| compound | space group | system | functional | remark | result |
|---|---|---|---|---|---|
| A-type lanthana | - | Al(La), lowest formation energy configuration for each q | DFT-HSE06 | the supercell may bias an open shell's anisotropy; unreliable, as a carrier is only weakly bound; not checked against measurements | slope of the formation energy with tensile biaxial strain in the (001) plane (charge -1, Fermi level at the valence band top) 148 meV/%; slope of the formation energy with tensile strain under uniaxial stress along [100] (charge -1, Fermi level at the valence band top, minimum over orientations) 13 meV/%; slope of the formation energy with tensile strain under uniaxial stress along [100] (charge -1, Fermi level at the valence band top, maximum over orientations) 31 meV/% |
| bixbyite yttria | - | Cl(O), lowest formation energy configuration for each q | DD-r²SCAN | the supercell may bias an open shell's anisotropy; not checked against measurements | slope of the formation energy with tensile biaxial strain in the (001) plane (charge 0, minimum over orientations) -168 meV/%; slope of the formation energy with tensile biaxial strain in the (001) plane (charge 0, maximum over orientations) -95 meV/%; slope of the formation energy with tensile strain under uniaxial stress along [110] (charge 0, minimum over orientations) -124 meV/%; slope of the formation energy with tensile strain under uniaxial stress along [110] (charge 0, maximum over orientations) -11 meV/% |
| MgO (magnesium oxide) | - | Pd(Mg), lowest formation energy configuration for each q | DFT-r2SCAN | the supercell may bias an open shell's anisotropy; not checked against measurements | slope of the formation energy with tensile biaxial strain in the (001) plane (charge -1, Fermi level at the valence band top, minimum over orientations) -195 meV/%; slope of the formation energy with tensile biaxial strain in the (001) plane (charge -1, Fermi level at the valence band top, maximum over orientations) -61 meV/%; slope of the formation energy with tensile strain under uniaxial stress along [110] (charge -1, Fermi level at the valence band top, minimum over orientations) -93 meV/%; slope of the formation energy with tensile strain under uniaxial stress along [110] (charge -1, Fermi level at the valence band top, maximum over orientations) -29 meV/% |
| α-Al2O3 | R-3c | interstitial Mo, in its lowest form at each charge | DD-r²SCAN | the supercell may bias an open shell's anisotropy; not checked against measurements | slope of the formation energy with tensile biaxial strain in the (001) plane (charge +2, Fermi level at the valence band top) -272 meV/%; slope of the formation energy with tensile strain under uniaxial stress along [100] (charge +2, Fermi level at the valence band top) -96 meV/% |
| InGaZnO$_{4}$ | P2/m | substitutional Tc on the Ga site, ordered-cation model, ground-state structure for each q | DFT-HSE06 | the supercell may bias an open shell's anisotropy; not checked against measurements | slope of the formation energy with tensile biaxial strain in the (001) plane (charge 0) -101 meV/%; slope of the formation energy with tensile strain under uniaxial stress along [100] (charge 0) 2 meV/% |
| beta-silicon nitride | - | Sc(Si), lowest formation energy configuration for each q | DFT-r2SCAN | the supercell may bias an open shell's anisotropy; not checked against measurements | slope of the formation energy with tensile biaxial strain in the (001) plane (charge 0) -305 meV/%; slope of the formation energy with tensile strain under uniaxial stress along [100] (charge 0, minimum over orientations) -148 meV/%; slope of the formation energy with tensile strain under uniaxial stress along [100] (charge 0, maximum over orientations) -45 meV/% |
| β-Ga2O3 | C2/m | Co on Ga's site, in its lowest form at each charge | DFT-HSE06 | the supercell may bias an open shell's anisotropy; not checked against measurements | slope of the formation energy with tensile biaxial strain in the (001) plane (charge -1, Fermi level at the valence band top) -70 meV/%; slope of the formation energy with tensile strain under uniaxial stress along [100] (charge -1, Fermi level at the valence band top) -14 meV/% |
| monoclinic hafnia | - | C(i), lowest formation energy configuration for each q | DFT-r2SCAN | the supercell may bias an open shell's anisotropy; not checked against measurements | slope of the formation energy with tensile biaxial strain in the (001) plane (charge +1, Fermi level at the valence band top) -115 meV/%; slope of the formation energy with tensile strain under uniaxial stress along [100] (charge +1, Fermi level at the valence band top) -11 meV/% |
| baddeleyite (zirconium dioxide) | - | Fe(Zr), lowest formation energy configuration for each q | DFT-r2SCAN | the supercell may bias an open shell's anisotropy; not checked against measurements | slope of the formation energy with tensile biaxial strain in the (001) plane (charge -2, Fermi level at the valence band top) -64 meV/%; slope of the formation energy with tensile strain under uniaxial stress along [100] (charge -2, Fermi level at the valence band top) -89 meV/% |
| α-quartz SiO2 | P3221 | F on O's site next to a vacancy of Si, in its lowest form at each charge | DD-r²SCAN | the supercell may bias an open shell's anisotropy; not checked against measurements | slope of the formation energy with tensile biaxial strain in the (001) plane (charge 0) -64 meV/%; slope of the formation energy with tensile strain under uniaxial stress along [100] (charge 0, minimum over orientations) -46 meV/%; slope of the formation energy with tensile strain under uniaxial stress along [100] (charge 0, maximum over orientations) 5 meV/% |
| rhombohedral LAO | - | Cu(Al), lowest formation energy configuration for each q | DFT-r2SCAN | rough, as the host's stress is far from linear; the supercell may bias an open shell's anisotropy; not checked against measurements | slope of the formation energy with tensile biaxial strain in the (001) plane (charge 0) -89 meV/%; slope of the formation energy with tensile strain under uniaxial stress along [100] (charge 0) -20 meV/% |
| bixbyite indium(III) oxide | - | Tc(In), lowest formation energy configuration for each q | DD-r²SCAN | the supercell may bias an open shell's anisotropy; not checked against measurements | slope of the formation energy with tensile biaxial strain in the (001) plane (charge +3, Fermi level at the valence band top, minimum over orientations) -35 meV/%; slope of the formation energy with tensile biaxial strain in the (001) plane (charge +3, Fermi level at the valence band top, maximum over orientations) 3 meV/%; slope of the formation energy with tensile strain under uniaxial stress along [110] (charge +3, Fermi level at the valence band top, minimum over orientations) -21 meV/%; slope of the formation energy with tensile strain under uniaxial stress along [110] (charge +3, Fermi level at the valence band top, maximum over orientations) 1 meV/% |
| zircon-type ZrSiO4 | - | N(O), lowest formation energy configuration for each q | DFT-HSE06 | the supercell may bias an open shell's anisotropy; not checked against measurements | slope of the formation energy with tensile biaxial strain in the (001) plane (charge 0) -42 meV/%; slope of the formation energy with tensile strain under uniaxial stress along [100] (charge 0, minimum over orientations) -43 meV/%; slope of the formation energy with tensile strain under uniaxial stress along [100] (charge 0, maximum over orientations) 4 meV/% |
| monoclinic HfZrO4 (HZO) | Pc | C(O), atomically ordered alloy, global-minimum geometry for each charge state q | DFT-HSE06 | the supercell may bias an open shell's anisotropy; not checked against measurements | slope of the formation energy with tensile biaxial strain in the (001) plane (charge +3, Fermi level at the valence band top) -125 meV/%; slope of the formation energy with tensile strain under uniaxial stress along [100] (charge +3, Fermi level at the valence band top) -42 meV/% |
| sinoite (disilicon dinitride oxide) | - | Fe(Si), lowest formation energy configuration for each q | DD-r²SCAN | the supercell may bias an open shell's anisotropy; not checked against measurements | slope of the formation energy with tensile biaxial strain in the (001) plane (charge 0) -140 meV/%; slope of the formation energy with tensile strain under uniaxial stress along [100] (charge 0) -71 meV/% |
| argutite (germania) | - | Cu(Ge), lowest formation energy configuration for each q | DFT-r2SCAN | the supercell may bias an open shell's anisotropy; not checked against measurements | slope of the formation energy with tensile biaxial strain in the (001) plane (charge -2, Fermi level at the valence band top) -179 meV/%; slope of the formation energy with tensile strain under uniaxial stress along [100] (charge -2, Fermi level at the valence band top) -47 meV/% |